Computed values

Task: estimate the HSE06 result for Ba<sub>3</sub>Ir<sub>2</sub>O<sub>9</sub> in R-3c.
Answer: calculated energy gap 2.35 eV

Q: What does r2SCAN give for VRhGa<sub>2</sub> in Imma?
A: The calculated energy gap is 0.00 eV.

Q: What does r2SCAN give for Sc2TiN3 in I4/mmm?
A: The calculated energy gap is 0.00 eV.

Q: What does r2SCAN give for SrMgPF in R-3m?
A: The calculated energy gap is 2.49 eV.

Task: estimate the r2SCAN result for Ba3Ru2P4 in Pnma.
Answer: calculated energy gap 0.00 eV

Q: What does HSE06 give for BeIn<sub>2</sub>Al<sub>6</sub>SiN<sub>10</sub> in P1?
A: The calculated energy gap is 4.26 eV.

Task: estimate the HSE06 result for NaCaOsSiO<sub>6</sub> in P2<sub>1</sub>.
Answer: calculated energy gap 1.76 eV

Task: estimate the HSE06 result for YThAu<sub>2</sub>AlSn in P-4m2.
Answer: calculated energy gap 0.42 eV

Q: What does r2SCAN give for MnFe<sub>3</sub>Al<sub>8</sub> in C222?
A: The calculated energy gap is 0.00 eV.

Q: What does r²SCAN+U+rVV10 give for CoSnF<sub>7</sub> in P2<sub>1</sub>/c?
A: The calculated energy gap is 2.71 eV.

Task: estimate the r²SCAN+rVV10 result for SiB<sub>2</sub>CS<sub>2</sub> in P3m1.
Answer: calculated energy gap 2.13 eV

Q: What does HSE06 give for Be<sub>3</sub>SiB<sub>2</sub> in P3<sub>1</sub>?
A: The calculated energy gap is 0.75 eV.